Computed values

| crystal | symmetry | system | theory | density of states N(E) averaged over approximately EF ± 0.4 eV [states/eV per atom] |
|---|---|---|---|---|
| layered perovskite Sr2RuO4 | #139 | Cl_O (next to 1 Ru), 1 in every 20 substituted | r²SCAN | 0.469 |